When the dissociation of adsorbed NH3 into adsorbed NH2 and H on Ir(211) at an EtCp precoverage of 1.6 nm⁻² (1.82 nm² cell) is calculated with rev-vdW-DF2, the length of the breaking N-H bond in the transition state is 1.57 Å, the absolute value of the transition-state imaginary frequency, frozen slab is 967 cm^-1, the net Bader charge on the adsorbate in the activated complex is -0.12 e and the zero-point energy contribution to the forward activation barrier is -0.23 eV. When NH3* dissociation to NH2* + H* on F/Rh(111) with 11.9 F atoms/nm² (1.01 nm² cell) is calculated with rev-vdW-DF2, the length of the breaking N-H bond in the transition state is 1.54 Å, the absolute value of the transition-state imaginary frequency, frozen slab is 988 cm^-1, the net Bader charge on the adsorbate in the activated complex is 0.26 e and the zero-point energy contribution to the forward activation barrier is -0.19 eV. We ran rev-vdW-DF2 on the bond-breaking step (CH3)3CNH2* → (CH3)3CNH* + hydrogen adatom on molybdenum (110) with a preadsorbed CO density of 10.7 nm⁻² (1.12 nm² cell) and found that its length of the breaking N-H bond in the transition state is 1.49 Å, its absolute value of the transition-state imaginary frequency, frozen slab is 1290 cm^-1, its net Bader charge on the adsorbate in the activated complex is -0.14 e and its zero-point energy contribution to the forward activation barrier is -0.16 eV. We ran rev-vdW-DF2 on Hf(NH3)Cl3(ad) → Hf(HCl)(NH2)Cl2(ad) on HfN(100) (Hf/N-terminated) and found that its length of the breaking N-H bond in the transition state is 2.32 Å, its transition-state Cl–H distance for the bond being formed is 1.31 Å, its absolute value of the transition-state imaginary frequency, frozen slab is 202 cm^-1, its net Bader charge on the adsorbate in the activated complex is -0.52 e and its zero-point energy contribution to the forward activation barrier is -0.15 eV.